formula; space group; method; remark; mixing enthalpy with respect to Immm Pb5S2Se3 and Immm Sn5S2Se3 [meV atom⁻¹]
Pb4 S2 Se3 Sn1; Imm2; DFT (PBEsol); doubtful: the cell and its end members may not have kept one structure; 4.973